Simulation summary

- the product complex of the gas-phase protolysis MoF5 + HCl → MoClF4 + HF, doublet: ωB97X-D3(BJ) separation of the hydrogen and fluorine atoms between which the reaction forms a bond 0.94 Å, MBO(H–F) for the bond formed during the reaction 0.90